Calculated properties

Calculations on an In atom (bonded to 5 O and 1 H; to 5 O without the defect; 2.06 Å from the defect) at an O vacancy holding two H (charge +2; as one H on metal and a hydroxyl; the missing O was bonded to 3 In; nearest metals In at 2.0 Å, In at 2.1 Å, In at 2.3 Å, Zn at 3.1 Å and In at 3.2 Å) in amorphous InGaZnO4 with HSE06 on r²SCAN geometries (remark: such values missed their lab check, which had only other elements; a learned potential made the glass) yield a quadrupole coupling C_Q of ¹¹⁵In of -188 MHz.